Calculated properties

Crystal, Space group, Case, Method, Remark, Mean transverse strain [%]
hexagonal PbFCl, P6_3/mmc, under uniaxial strain of +0.5% in the [0001] direction, PBE, -, -0.083
tetragonal ordered Sc0.5In0.5N, P4/mmm, under uniaxial strain of +1% in the [110] direction, r2SCAN, -, -0.275
rhombohedral ordered In0.5GaAl0.5Se3, R3, under uniaxial strain of -1% in the [0001] direction, PBEsol, -, 0.257
NaTi2O3, P-3m1, -3.6% uniaxial strain along [11-20], PBE, -, 1.050
AuCuSnBi, P2/m, +1.6% uniaxial strain along [010], PBE, doubtful, -0.597
rhombohedral ZrTa6C7, R-3m, under uniaxial strain of -1% in the [0001] direction, PBEsol, -, 0.267
hexagonal MoN (molybdenum mononitride), P6_3/mmc, under uniaxial strain of -1.5% in the [0001] direction, PBE, -, 0.406
tetragonal ordered Mg0.75Cd0.125Zn0.125O, P4/mmm, under uniaxial strain of +1% in the [001] direction, PBEsol, -, -0.274
GdAlO3, R-3c, +2% uniaxial strain along [1-100], PBE, "doubtful: the cells may differ in a second way, such as a distortion that only some of them made, so their differences needn't come from the stated change", -0.387
tetragonal CaOsO3, I4/mcm, under uniaxial strain of +1.5% in the [110] direction, PBE, -, -0.370
tetragonal Ni3CuAl4, P4/mmm, under uniaxial strain of +3% in the [001] direction, PBEsol, -, -1.084
trigonal TaWSSe3, P3m1, under uniaxial strain of -3% in the [11-20] direction, PBE+D3(BJ), -, 0.554
trigonal Cd2ZnS2Se, P3m1, under uniaxial strain of +2.4% in the [11-20] direction, PBE, -, -0.791
trigonal TaSi3C4, P3m1, under uniaxial strain of -3% in the [11-20] direction, r2SCAN, -, 0.487
trigonal ordered Ga0.5Al0.5N, P3m1, under uniaxial strain of +0.5% in the [1-100] direction, PBEsol, -, -0.123
lithium niobite (LiNbO2), -, under uniaxial strain of -2.4% in the [0001] direction, PBEsol, -, 0.209
hexagonal Y2OTe2, P-6m2, under uniaxial strain of -2% in the [0001] direction, r2SCAN, -, 0.280
h-boron nitride, P6_3/mmc, under uniaxial strain of +1.2% in the [1-100] direction, rev-vdW-DF2, -, -0.099
rhombohedral ordered ZnS0.4Te0.6, R3m, under uniaxial strain of -0.75% in the [1-100] direction, PBEsol, -, 0.214
trigonal ordered In0.125Ga0.875Se0.875S0.125, P3m1, under uniaxial strain of +1% in the [11-20] direction, PBE+D3(BJ), -, -0.232
trigonal Sc2AlN3, P-3m1, under uniaxial strain of +1% in the [1-100] direction, PBEsol, -, -0.206
tetragonal CsPbBr2I, P4/mmm, under uniaxial strain of +0.8% in the [110] direction, PBEsol, -, -0.286
trigonal ordered W0.5Mo0.5SeTe, P3m1, under uniaxial strain of +0.75% in the [11-20] direction, rev-vdW-DF2, -, -0.146
trigonal Co3NiSiPb, P3m1, under uniaxial strain of -0.5% in the [0001] direction, PBEsol, -, 0.126
trigonal ordered SnS0.5Se1.5, P-3m1, under uniaxial strain of +1% in the [1-100] direction, PBE+D3(BJ), -, -0.319
hexagonal FePtNi2, P-6m2, under uniaxial strain of +2.4% in the [1-100] direction, PBE, -, -0.657
β-tin nitride, -, under uniaxial strain of +1.5% in the [0001] direction, PBE, -, -0.401
hexagonal Pt6Ge2Si, P-62m, under uniaxial strain of +1% in the [1-100] direction, LDA, -, -0.449
WC-type tantalum nitride, -, under uniaxial strain of +0.8% in the [1-100] direction, PBEsol, -, -0.170
anatase TiO2, I41/amd, +0.5% uniaxial strain along [110], PBE, -, -0.209
hexagonal WVS4, P-6m2, under uniaxial strain of +0.5% in the [1-100] direction, PBE+D3(BJ), -, -0.081
LiNbO3-type magnesium metastannate, -, under uniaxial strain of -3% in the [0001] direction, PBEsol, -, 0.768